- an isolated pair of neutral S and Br atoms, lowest electronic state found, relative to the separate atoms: scalar-relativistic Hartree-Fock (remark: not checked against measurements) pair potential V(r) at r = 1.1 Å 72.34 eV, pair potential V(r) at r = 1.2 Å 46.73 eV, pair potential V(r) at r = 1.3 Å 29.42 eV, pair potential V(r) at r = 1.4 Å 17.96 eV, pair potential V(r) at r = 1.5 Å 10.49 eV, pair potential V(r) at r = 1.6 Å 5.700 eV